First-principles data

With r2SCAN+SOC, we obtain for a (112̄0)-oriented surface of Au₂SbTe (R3̄m, #166) (6.1 Å thick) a work function of 4.5 eV.

Calculations on a (100) film of lanthanum ruthenium gallium carbide La₂Ru₂Ga₂C (~13 Å thick, indexed on the ordered crystal's axes, outermost Ga replaced by Al) with HSE06 hybrid DFT yield a work function of 3.6 eV.

Calculations on a (100) film of Ba-Pt-Ga compound BaPt₂Ga₂ (~9 Å thick, outermost Ga replaced by Al) with DFT (PBEsol) yield a work function of 3.5 eV.

Calculations on a (110)-oriented surface of Sc-Zr-Ru-Co compound ScZrRuCo (P4mm, #99) (9.0 Å thick) with r2SCAN meta-GGA (remark: doubtful) yield a work function of 4.1 eV.

Calculations on a (110)-oriented surface of rutile-type MoO₂ (3.5 Å thick) with SCAN+rVV10 yield a work function of 5.7 eV. Experimentally, MoO2 (P21/c) has a work function of 5.9 eV (photoemission spectroscopy).

Calculations on a (10-11) film of cobalt telluride Co₅Te₆ (~11 Å thick, outermost Te replaced by Se) with DFT (PBEsol) yield a work function of 4.7 eV.

With HISS, we obtain for a (001) film of iron arsenide FeAs (~9 Å thick, outermost As replaced by Bi) (remark: doubtful) a work function of 4.4 eV.

Calculations on a (110) film of Rh-Pd-Zn-Ga compound RhPdZnGa (~8 Å thick, outermost Ga replaced by Sn) with rev-vdW-DF2 yield a work function of 4.8 eV.

Calculations on a (001)-oriented surface of Ru₂GeSi (P2₁, #4) (9.5 Å thick) with r2SCAN meta-GGA yield a work function of 4.6 eV.

Calculations on a (100)-oriented surface of europium palladium germanide EuPdGe₃ (I4mm, #107) (4.4 Å thick) with DFT (PBEsol) yield a work function of 4.4 eV.

Calculations on the (100) surface of Hf2Nb3C2N3 (C2/m) (13.8 Å film) with r2SCAN+SOC yield a work function of 4.6 eV.

Calculations on the (110) surface of LaYAgCu (F-43m) (12.7 Å film) with DFT (PBEsol) yield a work function of 3.0 eV.